Task: estimate the PBE+D3(BJ) result for a neutral missing Te atom (V_Te) (site 2 of 4) in InSbSeTe2 (Cm) (periodic cell with 30 atoms).
Answer: average outward movement of the atoms coordinating the defect site 0.220 Å and max. displacement of host atoms 0.238 Å

Q: What does PBEsol give for a neutral missing N atom (V_N) (site 1 of 2) in ordered Hf0.5Ti1.5CN (Pmm2) (periodic cell with 32 atoms)?
A: The average outward movement of the atoms coordinating the defect site is 0.079 Å and the max. displacement of host atoms is 0.125 Å.

Task: estimate the PBEsol result for a neutral missing Pt atom (V_Pt) (site 1 of 2) in Pt3Al (I4/mcm) (periodic cell with 32 atoms).
Answer: average outward movement of the atoms coordinating the defect site -0.047 Å and max. displacement of host atoms 0.056 Å

Task: estimate the PBEsol result for a neutral missing C atom (V_C) (site 5 of 5) in GeC (R3m) (periodic cell with 30 atoms).
Answer: average outward movement of the atoms coordinating the defect site -0.070 Å and max. displacement of host atoms 0.114 Å

Q: What does r²SCAN give for a neutral Li vacancy (site 1 of 2) in Li3Sb (Pm-3m) (32-atom cell)?
A: The average outward movement of the atoms coordinating the defect site is -0.020 Å and the max. displacement of host atoms is 0.120 Å.

Task: estimate the PBE+D3(BJ) result for a neutral S-on-Te antisite in NbWS2Te2 (P-6m2) (24-atom cell).
Answer: average outward movement of the atoms coordinating the defect site -0.066 Å and max. displacement of host atoms 0.072 Å

Task: estimate the r²SCAN result for a neutral missing Sb atom (V_Sb) in GaAl2AsSb2 (Cm) (periodic cell with 30 atoms).
Answer: average outward movement of the atoms coordinating the defect site -0.226 Å and max. displacement of host atoms 0.665 Å

Task: estimate the PBEsol result for a neutral missing Rh atom (V_Rh) in TaRhCo2 (P4/mmm) (periodic cell with 32 atoms).
Answer: average outward movement of the atoms coordinating the defect site -0.042 Å and max. displacement of host atoms 0.093 Å

Q: What does PBEsol give for neutral Al on the Si site (Al_Si) in Ti5AlSiC3 (R3m) (periodic cell with 40 atoms)?
A: The average outward movement of the atoms coordinating the defect site is 0.045 Å and the max. displacement of host atoms is 0.054 Å.

Task: estimate the r²SCAN result for a neutral missing C atom (V_C) in Hf2CN (R-3m) (periodic cell with 28 atoms).
Answer: average outward movement of the atoms coordinating the defect site 0.083 Å and max. displacement of host atoms 0.086 Å

Q: What does r²SCAN give for neutral Ru on the Ir site (Ru_Ir) (next to 7 Al and 1 Ru) in MoRu2Ir2Al4 (P3m1) (periodic cell with 36 atoms)?
A: The average outward movement of the atoms coordinating the defect site is -0.004 Å and the max. displacement of host atoms is 0.112 Å.

Task: estimate the r²SCAN result for a neutral missing P atom (V_P) in ordered CaBe2As1.5P0.5 (P1) (periodic cell with 50 atoms).
Answer: average outward movement of the atoms coordinating the defect site 0.125 Å and max. displacement of host atoms 0.282 Å

Task: estimate the PBE result for a neutral missing C atom (V_C) (next to 4 Ta) in TaSiC2 (P3m1) (periodic cell with 32 atoms).
Answer: average outward movement of the atoms coordinating the defect site -0.218 Å and max. displacement of host atoms 0.260 Å

Q: What does r2SCAN+D3(BJ) give for neutral S on the Ti site (S_Ti) in 1T-TiS2 (periodic cell with 27 atoms)?
A: The average outward movement of the atoms coordinating the defect site is -0.077 Å and the max. displacement of host atoms is 0.082 Å.

Q: What does PBE give for a neutral Hg vacancy in HgZnSiSe4 (I-4) (35-atom cell)?
A: The average outward movement of the atoms coordinating the defect site is -0.279 Å and the max. displacement of host atoms is 0.331 Å.

Q: What does PBEsol give for a neutral missing O atom (V_O) (next to 3 La, 6 O and 3 Y) in LaY2LuO6 (P3m1) (periodic cell with 30 atoms)?
A: The average outward movement of the atoms coordinating the defect site is 0.022 Å and the max. displacement of host atoms is 0.065 Å.

Q: What does r²SCAN give for a neutral Ru vacancy in WRuN (P4/nmm) (24-atom cell)?
A: The average outward movement of the atoms coordinating the defect site is -0.111 Å and the max. displacement of host atoms is 0.665 Å.

Q: What does PBEsol give for a neutral missing In atom (V_In) (site 2 of 2) in ordered In0.4Al0.6As (Cm) (periodic cell with 30 atoms)?
A: The average outward movement of the atoms coordinating the defect site is -0.395 Å and the max. displacement of host atoms is 0.459 Å.

Task: estimate the PBEsol result for a neutral Mo vacancy (site 1 of 2) in MoP (P63/mmc) (32-atom cell).
Answer: average outward movement of the atoms coordinating the defect site -0.083 Å and max. displacement of host atoms 0.085 Å

Task: estimate the PBEsol result for neutral In on the Ga site (In_Ga) (site 3 of 4) in InGa2AsSb2 (Cm) (periodic cell with 36 atoms).
Answer: average outward movement of the atoms coordinating the defect site 0.129 Å and max. displacement of host atoms 0.135 Å

Task: estimate the PBEsol result for a neutral missing Si atom (V_Si) in ordered MoSi0.5Ge1.5 (Pmc2_1) (periodic cell with 24 atoms).
Answer: average outward movement of the atoms coordinating the defect site -0.049 Å and max. displacement of host atoms 0.195 Å

Task: estimate the PBE+D3(BJ) result for a neutral missing W atom (V_W) (next to 6 S) in ordered WS1.5Se0.5 (P3m1) (periodic cell with 24 atoms).
Answer: average outward movement of the atoms coordinating the defect site 0.012 Å and max. displacement of host atoms 0.084 Å

Q: What does PBE give for neutral Cd on the Se site (Cd_Se) (site 2 of 2) in ordered CdS0.25Se0.5Te0.25 (P3m1) (periodic cell with 32 atoms)?
A: The average outward movement of the atoms coordinating the defect site is 0.177 Å and the max. displacement of host atoms is 0.643 Å.

Q: What does PBE give for neutral Na on the Ge site (Na_Ge) in ordered NaAlSi0.5Ge0.5 (P4mm) (periodic cell with 24 atoms)?
A: The average outward movement of the atoms coordinating the defect site is -0.011 Å and the max. displacement of host atoms is 0.352 Å.

Q: What does PBE give for a neutral Cu vacancy in Cu2InAlO4 (R-3m) (32-atom cell)?
A: The average outward movement of the atoms coordinating the defect site is 0.065 Å and the max. displacement of host atoms is 0.084 Å.

Task: estimate the LDA result for a neutral missing Bi atom (V_Bi) (site 1 of 2) in PbBi2ZrO6 (R3) (periodic cell with 30 atoms).
Answer: average outward movement of the atoms coordinating the defect site 0.386 Å and max. displacement of host atoms 0.602 Å

Task: estimate the PBE+D3(BJ) result for a neutral missing W atom (Va_W) in WVS2Se2 (P3m1) (periodic cell with 24 atoms).
Answer: average outward movement of the atoms coordinating the defect site -0.015 Å and max. displacement of host atoms 0.112 Å

Q: What does PBEsol give for neutral Al on the P site (Al_P) in ordered In0.75Al0.25P0.25As0.75 (P3m1) (periodic cell with 32 atoms)?
A: The average outward movement of the atoms coordinating the defect site is 0.108 Å and the max. displacement of host atoms is 0.224 Å.

Task: estimate the PBEsol result for a neutral Sb vacancy (next to 8 Ni and 4 Pt) in Pt3Ni3Sb2 (P-4m2) (32-atom cell).
Answer: average outward movement of the atoms coordinating the defect site -0.095 Å and max. displacement of host atoms 0.191 Å

Q: What does PBEsol give for neutral Cd on the Te site (Cd_Te) in PbCdTe2 (R-3m) (periodic cell with 28 atoms)?
A: The average outward movement of the atoms coordinating the defect site is 0.052 Å and the max. displacement of host atoms is 0.142 Å.

Task: estimate the r²SCAN result for a neutral missing Cs atom (V_Cs) in Cs2PtC2 (P-3m1) (periodic cell with 30 atoms).
Answer: average outward movement of the atoms coordinating the defect site 0.135 Å and max. displacement of host atoms 0.414 Å

Task: estimate the PBEsol result for a neutral missing O atom (V_O) in rutile CrO2 (periodic cell with 24 atoms).
Answer: average outward movement of the atoms coordinating the defect site 0.183 Å and max. displacement of host atoms 0.275 Å